DFT results

crystal, method, remark, result
"CHCHCCCH(ads) → CHCCCH(ads) + CH(ads) on IrSi(011) with Si termination, axes b < a < c", r2SCAN+rVV10//rev-vdW-DF2, the same calculation in rev-vdW-DF2 missed its lab check, "ETS − EIS, with the adsorbed reactant as initial state 1.83 eV"
CH3C(CH2)(CH3)NH2* → CH3C(CH)(CH3)NH2* + H* on Ir(111), RPBE//rev-vdW-DF2, -, "ETS − EIS, with the adsorbed reactant as initial state 0.46 eV"
surface reaction Mo(C2H5)F3_ads → MoF3_ads + C2H5_ads over Mo(110), RPBE//rev-vdW-DF2, -, "ETS − EIS, with the adsorbed reactant as initial state 0.46 eV"
Ni(CH2CHCH2)2* ⟶ Ni(CH2CHCH2)(CH2CHCH)* + H* at the Ni-terminated (100) facet of δ-phase Ni2Si (lattice constants b < a < c), RPBE//rev-vdW-DF2, -, "ETS − EIS, with the adsorbed reactant as initial state 0.63 eV; Ea,app (from the gas-phase reactant) -0.55 eV"